First-principles data

triclinic GaHg2CuTe2S2 [P1] / PET-OMat-S (machine-learned potential) / B_0: 47 GPa
Hg4TeS3 [P-43m] / SOGGA11 / B_0: 35 GPa
orthorhombic AuPdRhLa [Pmmm] / PET-OMAD-S (machine-learned potential) / B_0: 122 GPa
trigonal Au2Pt2Mo [P-3m1] / SevenNet-l3i5 (machine-learned potential) / B_0: 185 GPa
cubic GaMgNiRu [F-43m] / HISS / B_0: 168 GPa
AgRhS2 [R-3m] / SevenNet-l3i5 (machine-learned potential) / B_0: 79 GPa
RbRhS2 [R-3m] / PET-MAD-S 1.6 (machine-learned potential) / B_0: 70 GPa
cubic TaHf3P [Pm-3m] / HSE06 / B_0: 138 GPa
rhombohedral ordered SnS0.4Se0.4Te0.2 [R3m] / PET-MAD-S 1.6 (machine-learned potential) / B_0: 29 GPa
orthorhombic Zn3BeSeTe3 [Amm2] / GGA-PBEsol / B_0: 56 GPa
Sr2CuO2Br [R-3m] / PET-OMAD-S (machine-learned potential) / B_0: 53 GPa
WPtNi [I4mm] / MACE-MPA-0 (machine-learned potential) / B_0: 243 GPa